Calculated properties

compound & symmetry & method & formation energy [eV/atom] \\
\hline
Ni5Ge2 & Cccm & r2SCAN & -0.21 \\
CuPd$_6$Zn$_3$ & P2$_1$/m, monoclinic & r2SCAN & -0.42 \\
CoPtSn$_4$ & P4/mmm, tetragonal & r2SCAN & -0.20 \\
Cu$_2$GdO$_4$ & I4$_1$/a, tetragonal & r2SCAN & -1.86 \\
S$_4$Sc$_3$ & I4/mmm, tetragonal & r2SCAN & -2.17 \\
MgFeO(BO3) & Pnma & r2SCAN+U & -2.48 \\
Au$_2$U & P6/mmm, hexagonal & r2SCAN & -0.48 \\
Ag$_2$F$_8$InPb & P$\bar{1}$, triclinic & r2SCAN & -2.08 \\
AuCuPtTi & I$\bar{4}$m2, tetragonal & r2SCAN & -0.51 \\
CuPd$_5$Y$_6$ & Cmmm, orthorhombic & r2SCAN & -0.78 \\
GePt$_2$Si$_2$ & P2$_1$/m, monoclinic & r2SCAN & -0.45 \\
SrPd2Sn2 & C2/m & r2SCAN & -0.74 \\
C17H15CuNO4 & P-1 & r2SCAN+rVV10 & -0.24 \\
CTa$_3$Zn$_3$ & Fd$\bar{3}$m, cubic & r2SCAN & -0.39 \\
BaLaPd2Sb2 & P-3m1 & r2SCAN+rVV10 & -1.16 \\
AsBaCuF & P4/nmm, tetragonal & r2SCAN & -1.95 \\
CuMnTi$_2$ & P4/mmm, tetragonal & r2SCAN & -0.13 \\
Cu5Sb & Cmmm & r2SCAN & 0.08 \\
RhSb$_2$Ti$_6$ & P$\bar{6}$2m, hexagonal & r2SCAN & -0.54 \\
ScAg4In & P6/mmm & r2SCAN & -0.13 \\
La$_2$Ni$_4$Zn$_5$ & Fmmm, orthorhombic & r2SCAN & -0.32 \\
Cl$_6$FeK$_3$Na & C2/m, monoclinic & r2SCAN+U+rVV10 & -1.89 \\
As$_4$W$_3$ & C2/m, monoclinic & r2SCAN & -0.02 \\
C3H8NO6PZn & P21/c & r2SCAN+rVV10 & -1.04 \\